Calculated properties

PBE+U run on MgGd2Al3 in P63/mmc finished: highest spin moment of any atom = 7.070 μB